Simulation summary

* AuGaO2 [P63/mmc], (10-11) surface: r2SCAN meta-GGA (remark: may be polar) specific surface energy 1.1 J/m2
* Al1 Ru1 Sc2 [Fm3̄m, cubic], (3 1 1)-oriented surface: r2SCAN meta-GGA specific surface energy 1.6 J/m2